PBEsol Born charges predicts that the cell's unreacted O-H bonds (4, held in place) around the step O-HfCl3* + NH3 → O-HfCl2(NH2)* + HCl (earlier: HfCl4 binds at O-H and loses Cl as HCl) on hydroxylated (101) face of α-cristobalite SiO2 with 4.9 OH nm⁻² present as single silanols (simulation cell of 1.6 nm²) (remark: not checked against measurements; the product may have lower forms; rough, from few k-points) has a summed infrared intensity of their stretches (after the step, field normal to the surface) of 103 km/mol. PBEsol Born charges predicts that the cell's unreacted Si-H bonds (4, held in place) around the step Si-H* + SiCl4 → Si-SiCl3* + HCl on (2×1)-reconstructed Si(100) surface with each dimer atom capped by a single H (simulation cell of 1.2 nm²) (remark: not checked against measurements; the product may have lower forms; rough, from few k-points) has a summed infrared intensity of their stretches (after the step, field normal to the surface) of 31 km/mol.